tetragonal FeRh₂Ge (I4/mmm, #139) by LDA (remark: doubtful: it includes the strain energy of another functional's geometry) -> enthalpy of formation -0.3 eV atom⁻¹
baryte (BaSO₄), (100) face, 4.4-Å-thick slab by PBEsol -> IP 6.7 eV
Sb5Se5S2 (C2/m), (100) surface, 19.7 Å film by PET-OMat-S (machine-learned potential) -> surface energy per unit area 0.2 J m-2
tetragonal SiO₂ (I4̄2d, #122), substitutional Pb impurity at the Si site (Pb_Si), substitution level 1/16 by HSE06 (remark: doubtful: it includes the strain energy of another functional's geometry) -> substitution energy E_sub 7.9 eV